Task: estimate the r²SCAN ΔSCF on r²SCAN+rVV10 geometries result for a surface Ta atom (bonded to 3 N, and to Cl of the adsorbate; level with the adsorbate-free surface's top heavy atom; one of 6 alike) beside reacted MoCl5 (split into Cl2Mo (on Ta) and 3 × Cl (on Ta)) on bare θ-TaN(0001), ending in Ta (coverage 1.12 per nm²) (remark: its lab check passed, but had no case like this; the surface is metastable, as it has a lower form; other products may be lower).
Answer: Ta 4f7/2 BE shift from the substrate signal -0.59 eV, initial-state contribution to the Ta 4f7/2 core-level shift relative to the substrate peak -0.20 eV and final-state contribution to the Ta 4f7/2 core-level shift relative to the substrate peak -0.39 eV